Computed values

Within ωB97M-V/SMD//B3LYP-D4, Ti–O bond cleavage by HCl in the titanium silicate cluster model Ti(OSiH3)2(OH)-OSiH3 in aqueous solution (3 further explicit waters, etchant at 1 mol/L, its parts already together, a path on which the metal first binds the new group) (remark: this method missed its lab check; includes the metal's uptake of water; the metal may hold too few waters; forms with a further bridge, which can be much lower, were left out) is found to have a Gibbs energy change ΔG for forming the prereaction complex from the separated reactants at 25 °C of -25.7 kJ mol⁻¹, a ΔG_TS1 relative to the sum of the isolated reactants (Ti–Cl bond making, T = 25 °C) of 23.9 kJ mol⁻¹, a G_rel of the intermediate after coordination of a new non-water ligand to the metal and before bond cleavage (25 °C, reference: separated reactants) of -3.2 kJ mol⁻¹, a Gibbs energy at 25 °C of the second transition state, where the titanium–oxygen bond breaks, referenced to infinitely separated reactants of 28.7 kJ mol⁻¹ and a relative Gibbs energy of the post-reaction complex (25 °C, separated reactants as zero) of 4.0 kJ mol⁻¹.

Within HSE06, the boron-chlorine pair (BC–ClC) in 4H-silicon carbide (4H polytype, charge -1, spin 1/2, on the hexagonal site of C and the quasi-cubic site of C, about C1 symmetry, nucleus: Si with 4 C at 1.88 to 1.90 Å and 1 Si at 2.65 Å, 2.65 Å from the atom with the most spin) (remark: rough, as it's sensitive to the k-mesh; the isotropic part lacks core polarization) is found to have an A_iso(²⁹Si) of -27.9 MHz and a ²⁹Si anisotropic hyperfine parameter b (with A∥ = a + 2b) of -1.19 MHz.